| Compound | Case | Theory | Remark | ¹⁷O quadrupolar coupling constant C_Q [MHz] |
|---|---|---|---|---|
| InGaZnO4 in the amorphous state | O atom (bonded to 3 In and 1 Zn; 3.17 Å from the defect) at an O vacancy (charge 0; the missing O was bonded to 1 In and 2 Ga; nearest metals Ga at 1.9 Å, In at 2.2 Å, Ga at 3.0 Å, In at 3.0 Å and Zn at 3.5 Å) | HSE06 on r²SCAN geometries | such values missed their lab check; a learned potential made the glass; includes a lasting rearrangement of the glass | -2.39 |